At the DFT-r2SCAN level, RuZr₄Te₄ in I4/m, #87 shows a theoretical density of 7.29 g/cc, an E_hull (compound itself excluded from the hull) of 130 meV per atom, an E_coh of 5.11 eV atom⁻¹ and an electronic density of states at the Fermi level N(EF) of 0.48 per eV per atom.

At the r2SCAN+rVV10 level, AcSBr in P2₁/c, #14 shows a magnetic moment of 0.00 μB per atom.

At the r2SCAN+rVV10 level, the MoSc₂O₆(10-11) surface in P321, #150 shows a surface formation energy of 1.18 J/m².

According to r2SCAN+rVV10, ZnY₂BaO₅ in Pnma, #62 has a modulus of rigidity (G) of 70 GPa and a Young's modulus of 181 GPa.